Computed values

Q: What does HSE06 give for cubic Ti₆MoSn (space group Pm-3)?
A: The E_form is -0.07 eV atom⁻¹.

Q: What does SevenNet-l3i5 (machine-learned potential) give for tetragonal LaZn₃In (space group I4mm) (remark: without LO-TO splitting)?
A: The highest-frequency Γ mode without LO–TO splitting is 177 cm^-1.

Q: What does PBEsol give for LiScTe2 (space group P3m1) (remark: doubtful)?
A: The static relative permittivity is 17.8.

Task: estimate the PBEsol result for rhombohedral Sc₂MoAl₃ (space group R-3m).
Answer: basal-plane ρλ 12.64 10⁻¹⁶ Ω m², ρλ figure of merit for c-axis transport 14.19 10⁻¹⁶ Ω m², Hill-averaged Poisson ratio 0.243, longitudinal wave speed c_L in a polycrystal 6.992 km s⁻¹, transverse wave speed c_T in a polycrystalline solid 4.071 km s⁻¹ and elastic-constant Debye temperature T_D 515.6 K